Computed values

Crystal & Space group & Case & Theory & Remark & Result \\
\hline
Hf2Pt2S3Se5 & - & sheet & r2SCAN meta-GGA & doubtful & E_vac − E_CBM 5.00 eV \\
Mn4AgAu3Cu4Al4 & No. 215 & - & PBEsol+DMFT & - & computed VBM–CBM gap 0.00 eV \\
h-tungstia & No. 191 & substitutional Si on the O site (site 1 of 2), 11.1% Si & optB86b-vdW & doubtful: the moment doesn't fit the electron count, so bands are partly filled on this k-mesh & net spin magnetic moment per cell 0.640 μB; highest spin moment of any atom 0.327 μB \\
Ba2Cd & No. 139 & substitutional Al on the Cd site, 1 in 9 & r2SCAN meta-GGA & - & cell length a 4.280 Å; c lattice constant 15.47 Å; average distance from the impurity site to the 8 nearest atoms 3.581 Å; lattice volume change on a per-atom basis -0.268 % \\